Computed values

Calculations on rhombohedral Sb₂YZr [R-3m] with PET-OMAD-S (machine-learned potential) yield a heat of formation of -0.93 eV per atom. With r2SCAN meta-GGA, we obtain for GaAlSe3 [Cc] a heat of formation of -0.85 eV per atom. Calculations on hexagonal Cu₂Nb [P6/mmm] with DFT (PBEsol) yield a heat of formation of -0.03 eV per atom. With PET-OMat-S (machine-learned potential), we obtain for rhombohedral Hg₄SSe₂Te [R3m] a heat of formation of -0.15 eV per atom. Calculations on cubic Ba₆In₂NO [Fm-3m] with MACE-MPA-0 (machine-learned potential) yield a heat of formation of -0.82 eV per atom. Calculations on monoclinic SSe₃Te₂Y₄ [C2] with SevenNet-l3i5 (machine-learned potential) yield a heat of formation of -1.77 eV per atom. With DFT (PBEsol), we obtain for cubic Al₂CaO₄ [Fd-3m] a heat of formation of -3.00 eV per atom. When Al2CaO4 (P21/c) is measured, the formation enthalpy is -2323 kJ/mol (298 K). With PET-OMAD-S (machine-learned potential), we obtain for SrCu2Al3 [P6/mmm] a heat of formation of -0.29 eV per atom. With OFR2, we obtain for tetragonal AlNbO₆Sr₂ [P4/mmm] (remark: doubtful: it includes the strain energy of another functional's geometry) a heat of formation of -3.08 eV per atom. With r2SCAN meta-GGA, we obtain for CsAgCl2 [P4/nmm] a heat of formation of -1.46 eV per atom. With r2SCAN+rVV10, we obtain for orthorhombic Br₃CsPb (remark: doubtful: it includes the strain energy of another functional's geometry) a heat of formation of -1.69 eV per atom. Calculations on tetragonal AuFeI₄ [I-4] with DFT (PBEsol) (remark: not the ground state) yield a heat of formation of -0.26 eV per atom. Calculations on GeSc2STe3 [R3m] with r2SCAN meta-GGA (remark: doubtful: it includes the strain energy of another functional's geometry) yield a heat of formation of -1.16 eV per atom. With r2SCAN meta-GGA, we obtain for tetragonal Ir₄Mg₃Zr [P4/mmm] a heat of formation of -0.61 eV per atom. With WC, we obtain for rhombohedral Cd₃S₃SnTe [R3m] (remark: doubtful: it includes the strain energy of another functional's geometry) a heat of formation of -0.44 eV per atom. Calculations on cubic CoCuRuTi [F-43m] with RPA@PBEsol (remark: doubtful: it includes the strain energy of another functional's geometry) yield a heat of formation of -0.07 eV per atom. Calculations on CdCrSn [P4/nmm] with optB86b-vdW (remark: doubtful: it includes the strain energy of another functional's geometry) yield a heat of formation of 0.24 eV per atom. With PET-OMat-S (machine-learned potential), we obtain for tetragonal AcAs₄PZn₂ [I-42m] a heat of formation of -0.39 eV per atom. With r2SCAN meta-GGA, we obtain for hexagonal MoNi₃ [P6₃/mmc] a heat of formation of 0.01 eV per atom. With HSE06 hybrid DFT, we obtain for tetragonal LiMgN [P4₂/mmc] (remark: doubtful: it includes the strain energy of another functional's geometry) a heat of formation of -0.54 eV per atom. With MACE-MPA-0 (machine-learned potential), we obtain for monoclinic AsGePb₃Sb₃Sr₂ [Cm] a heat of formation of -0.39 eV per atom. Calculations on orthorhombic Ca₂SiZn [Amm2] with HSE06 hybrid DFT (remark: doubtful: it includes the strain energy of another functional's geometry) yield a heat of formation of -0.36 eV per atom. With PET-MAD-S 1.6 (machine-learned potential), we obtain for trigonal AsIn₃P₂ [P-3m1] a heat of formation of -0.11 eV per atom. Calculations on hexagonal BaBr2 [P-62m] with DFT (PBEsol) yield a heat of formation of -2.40 eV per atom. When BaBr2 (Pnma) is measured, the formation enthalpy is -750 kJ/mol.